First-principles data

| crystal | space group | functional | average volume per atom [Å³ per atom] |
|---|---|---|---|
| Rb2Au6Se3S | Cm | PET-MAD-S 1.6 (machine-learned potential) | 29.0 |
| IrCuGa4 | I422 | PET-OMat-S (machine-learned potential) | 15.9 |